compound & symmetry & system & functional & remark & result \\
\hline
bare α-Al2O3(0001) & - & ordered monolayer of the phosphonic acid C7H9O3P (R-PO(OH)2 → RPO3H* + H*, R = benzyl, H* on a surface anion), 2.56 molecules per nm², 1 per cell & rev-vdW-DF2 & not checked against measurements; protons moved, so the layer isn't quite the equation's product; includes a rearrangement of the surface & reaction energy per molecule (from the uncoated surface and the gas, negative if favourable) -4.71 eV; reaction energy per area (from the uncoated surface and the gas, negative if favourable) -12.0 eV/nm² \\
bare Si(100), with buckled dimers (p(2×2)) & - & one impact of a neutral 75 eV Ar atom, incident along the normal, on a line that passes 1.79 Å from Si at the top and 0.84 Å from Si 1.4 Å below the top, slab at 0 K, depths below the host's highest atom, negative above it & r²SCAN molecular dynamics & one trajectory, not a mean & distance from the projectile to its nearest atom (at 21.9 fs) 1.41 Å; distance from the projectile to its nearest atom (at 22.8 fs) 1.40 Å; distance from the projectile to its nearest atom (at 67.4 fs) 2.13 Å; distance from the projectile to its nearest atom (at 218.9 fs) 2.84 Å; distance from the projectile to its nearest atom (at 389.9 fs) 3.07 Å; distance from the projectile to its nearest atom (at 503.9 fs) 4.04 Å \\
the reaction CH3C(CH2)NC(CH2)NCH(CH2)CH2* → CH2CH(CH2)NC(CH2)NC(CH2)CH2* + H* on Ni/Si-terminated NiSi(010) (axes b < a < c) & - & - & harmonic transition-state theory on r²SCAN+rVV10//rev-vdW-DF2 & the same calculation in rev-vdW-DF2 missed its lab check on barriers & log10 of the forward rate constant in s⁻¹ (200 °C) 6.0; log10 of the forward rate constant in s⁻¹ (300 °C) 7.0; log10 of the forward rate constant in s⁻¹ (400 °C) 7.7; log10 of the backward rate constant in s⁻¹ (300 °C, per site at unit coverages) 4.7 \\
F diffusion along the Σ11 symmetric tilt grain boundary of fcc Ir with boundary plane (113) and tilt axis [1-10] & - & - & DFT (PBEsol) & the same calculation in r2SCAN missed its lab check & activation energy including any defect formation (along [1-10]) 2.60 eV; activation energy including any defect formation (along [33-2]) 3.67 eV; activation energy in the easiest direction minus the bulk's -0.67 eV; activation energy in the easiest direction minus the bulk's, plus the segregation energy -1.76 eV \\
the reaction Sc(Me-amd)3* → Sc(Me-amd)2* + Me-amd* on Al/Sc-terminated Al3Sc(111) precovered with 10.3 Sc per nm² & - & 2.03 nm² cell, Me-amd: N,N'-dimethylacetamidinate & harmonic transition-state theory on optB88-vdW//rev-vdW-DF2 & the same calculation in rev-vdW-DF2 missed its lab check on clean surfaces' barriers; the surface itself rearranges; the program warned about an electronic state; may be too fast, as any rise to the separated fragments isn't counted & log10 of the forward rate constant in s⁻¹ (200 °C) 10.5; log10 of the forward rate constant in s⁻¹ (300 °C) 10.9; log10 of the forward rate constant in s⁻¹ (400 °C) 11.2; log10 of the reaction probability per collision from the gas (300 °C) 0.0 \\
Cu adatom on pseudomorphic 2 ML Mo/Ru(0001) & - & - & r²SCAN+rVV10 & this method missed its lab check on metal adatoms; a lower site may have been missed; the adatom is partly embedded, or the surface buckles under it; probably depends on the cell's size; the added element's arrangement is assumed & adsorption energy from the free atom (negative if bound) -3.821 eV \\
polar orthorhombic (Pca21) ZrO2 with N on 3.12% of the anion sites and compensating vacancies on 1.56% of the O sites & - & (001) film at 0% biaxial strain, Zr32O61N2 cell, lowest unconstrained path found for polarization reversal in 32 formula units & DFT (PBEsol) & not checked against measurements; its saddle is one of uniform reversal & switching barrier 32.9 meV per formula unit \\
tetragonal strontium titanate & I4/mcm & vanadium substituting for titanium, μ_tot(q = +1) = 0 μB, μ_tot(q = 0) = 1 μB & r2SCAN meta-GGA & depends on the cell's size; may include a distortion of the host itself; such values missed their lab check & emission width at 0 K (hole capture at charge 0) 0.49 eV \\
bare MgO(100) & - & C atom (in C2H6Al; bonded to 3 H and Al; one of 2 alike) of the adsorbed product of the step AlMe3 → AlMe2* + Me*, coverage 0.71 per nm² & r²SCAN ΔSCF on r²SCAN+rVV10 geometries & its lab check passed, but had no case like this; the product may have lower forms & core-level C 1s binding energy (from the vacuum level of the adsorbate-free surface, calibrated to one measured line) 287.61 eV \\
monoclinic (P21/c) ZrO2 with Y on 6.25% of the cation sites and V on 6.25% of the cation sites & - & stress-free, one quasi-random Zr28Y2V2O64 cell & HSE06 on r²SCAN+rVV10 geometries & not checked against measurements & highest filled level relative to the polar Pca21 phase's (aligned at the anions) 0.03 eV; lowest empty level relative to the polar Pca21 phase's (aligned at the anions) -0.04 eV \\
m-zirconia & - & chlorine substituting for oxygen adjacent to yttrium substituting for zirconium (Cl_O–Y_Zr), charge 0, on the O site with 3 Zr at 2.05 to 2.16 Å, atom: Cl with 4 Zr at 2.44 to 3.28 Å, 9 O at 2.62 to 3.02 Å and 1 Y at 2.69 Å, part of the defect & r²SCAN ΔSCF & such values missed their lab check, which had only other elements & core-level Cl 2p binding-energy shift (relative to Cl on O's site at charge +1) -0.25 eV; initial-state part of the Cl 2p shift (relative to Cl on O's site at charge +1) -0.29 eV; final-state (screening) part of the Cl 2p shift (relative to Cl on O's site at charge +1) 0.04 eV \\
monoclinic hafnium oxide & P2₁/c & calcium substituting for hafnium adjacent to an oxygen vacancy (Ca_Hf–V_O), 3-fold Hf-coordinated O site, mean distance 2.08 Å, total magnetic moment 1 μB for q = -1 and 0 μB for q = -2, metastable configuration for q = -2 & r2SCAN meta-GGA & such barriers missed their lab check, and real ones can be far lower & classical capture barrier from the configuration-coordinate curves (electron capture at charge -1) 0.06 eV; Marcus capture barrier (electron capture at charge -1) 0.06 eV \\